Mo(110), with half a layer of O in threefold hollows (2×1), N atom (in C3H3N2; bonded to 2 C, and to 2 Mo of the surface) of reacted imidazole (split into C3H3N2 (on Mo) and H (on Mo)), coverage 0.89 per nm²
functional: r2SCAN ΔSCF on r2SCAN+rVV10 geometries
remark: its lab check passed, but had no case like this; other products may be lower
N 1s binding energy (referenced to the Fermi level, calibrated to one measured line): 399.03 eV

amorphous In-Ga-Zn-O (In:Ga:Zn = 3:1:2), Ga atom (neighbours O at 1.83, 1.86, 1.90 and 1.91 Å; nearest metal In at 3.23 Å), defect-free quenched configuration #5
functional: LAK ΔSCF on r2SCAN geometries
remark: not checked against measurements; a learned potential made the glass
Ga 2p core-level binding energy shift relative to the Ga average in the defect-free film: -0.06 eV

isolated system of one neutral cadmium atom and one neutral indium atom, lowest electronic state found, relative to the separated-atom limit
functional: scalar-relativistic r2SCAN
remark: not checked against measurements
potential energy of interaction with the atoms 1.4 Å apart: 49.15 eV
potential energy of interaction with the atoms 1.5 Å apart: 32.28 eV
potential energy of interaction with the atoms 1.6 Å apart: 21.32 eV
potential energy of interaction with the atoms 1.8 Å apart: 9.160 eV
potential energy of interaction with the atoms 2 Å apart: 3.785 eV
potential energy of interaction with the atoms 2.2 Å apart: 1.353 eV

monoclinic InGaZnO4 (space group P2/m), W–Li defect pair (W_In–Li_Zn), Ga and Zn ordered in rows, charge +2, on the In site with 6 O at 2.15 to 2.21 Å, atom: Li with 5 O at 1.95 to 2.22 Å, part of the defect
functional: r2SCAN ΔSCF
remark: such values missed their lab check, which had only other elements
Li 1s BE shift referenced to the lithium-on-zinc defect with charge -1: 0.94 eV
initial-state contribution to the Li 1s core-level shift relative to substitutional Li on the Zn site in charge state -1: 0.93 eV
final-state contribution to the Li 1s core-level shift relative to Li on the Zn site in charge state -1: 0.01 eV

Cu2O(100) slab with 5.6 bridge-bonded OH per nm² (native Cu oxide model), bis(cyclopentadienyl)dihydridomolybdenum adsorbed, surface cell area 1.43 nm², p = 10 Pa
functional: transition-state theory on r2SCAN+rVV10
remark: not checked against measurements
log10 of the equilibrium fractional coverage of the molecular (non-dissociated) precursor state at 250 °C, ignoring its reactions: -3.7

amorphous Y2Si2O7, reaction Y-O + H2O → Y-OH + H-O of one molecule with one Y-O bond, at one 2.19 Å bond picked as typical, with the attacked Y bonded to 7 O, and the leaving O to 1 Si and 2 Y at angles of 108° and 141° to the bond
functional: rev-vdW-DF2 on r2SCAN+rVV10 geometries
remark: barely checked against measurements; a learned potential made the glass; other bonds change too; probably about 0.2 eV too low, to judge by coupled cluster on molecules; the search is unsure in glasses with a metal; the attacked bond doesn't fully break
energy of the transition state with respect to the separated reactants (free molecule and glass): 0.81 eV
energy barrier relative to the most stable pre-reaction complex at the bond: 0.28 eV

bare Ru(10-10), reaction MoO2Cl2 → MoOCl2* + O*, 0.92 nm² cell
functional: rev-vdW-DF2//r2SCAN+rVV10
remark: not checked against measurements; its electronic state is in doubt; r2SCAN+rVV10's magnetism here may be an artefact
ΔE, separated reactants → adsorbed products, annealed surface: -3.96 eV

face-centered cubic K, r2SCAN lattice parameters and atomic positions
functional: HSE06 + Boltzmann transport with a constant relaxation time
remark: the same calculation in r2SCAN missed its lab check on Hall coefficients for a constant mean free path
low-field Hall coefficient R0 at T = 295 K: -4.80 ×10⁻¹⁰ m³/C

C2H4 on amorphous Al2O3 with 7.2 OH/nm², adsorbed as the whole molecule, 0.90 per square nanometre
functional: r2SCAN+rVV10
remark: one small patch, and a learned potential made the glass; the surface is metastable, as it has a lower form
net atoms-in-molecules (Bader) charge on the adsorbate: 0.02 e
adsorption-induced change in vacuum level, ΔE_vac: -0.22 eV

transgranular (lattice) diffusion of Au in fcc Cu
functional: GGA-PBEsol
remark: the same calculation in r2SCAN missed its lab check
migration barrier of the Au_Cu–V_Cu complex: 0.83 eV

gas-phase dissociation P(NMe2)2 → P(NMe2) + NMe2
functional: B2GP-PLYP-D3(BJ)//ωB97X-D3(BJ)
remark: not checked against measurements
bond cleavage energy at 0 K: 2.77 eV

gaseous CuO, name: copper monoxide
functional: CCSD(T)//ωB97X-D3(BJ)
adiabatic ionization potential: 9.35 eV

F-terminated Si(100)-(2×1) (one F per dimer atom), etch step (*Si)2(*SiF)Si• + FNO(g) → (*Si)2(*SiF)SiF + NO(g) (the dangling bond taking F from FNO), simulation box with 1.18 nm² in-plane area
functional: r2SCAN+rVV10
remark: this method missed its lab check on barriers; no saddle was found; other bonds change too; semilocal DFT tends to lower or remove radicals' barriers
maximum energy increase from any state to any later state along the reaction path, counting desorption: 1.13 eV

the sublimation 1/2 Mo2(iPr-amd)2(OAc)2(s) → MoC10H20N2O2(g), molecular crystal, space group P-1, 1 formula unit per primitive cell
functional: PBE0-D4//rev-vdW-DF2
remark: the same calculation in rev-vdW-DF2 missed its lab check on differences between like compounds
static-lattice sublimation energy: 302.5 kJ/mol
enthalpy of sublimation at 298 K, estimated as the static sublimation energy minus 2RT: 297.5 kJ/mol

clean RuAl(110), surface Ru atom (bonded to H, 6 Al and 4 Ru; level with the adsorbate-free surface's top heavy atom; one of 2 alike) beside reacted AsH3 (split into AsH (on Al and Ru) and 2 × H (on Ru)), at a coverage of 1.00/nm²
functional: r2SCAN on r2SCAN+rVV10 geometries
remark: other products may be lower
ground-state QTAIM charge of Ru: -1.62 e
Ru Bader charge (core-hole state, incl. hole charge): -1.48 e

HfO2:Ta,N (Pbcn, Ta cation fraction 3.12%, N anion fraction 1.56%), unstressed, disorder represented by a single Hf31TaO63N quasirandom cell
functional: r²SCAN
remark: not checked against measurements
energy above the polar orthorhombic phase (Pca2_1): 15.0 meV per formula unit